| compound | space group | method | average volume per atom [Å3/atom] |
|---|---|---|---|
| cubic V2MnSi | No. 225 | PBEsol | 12.0 |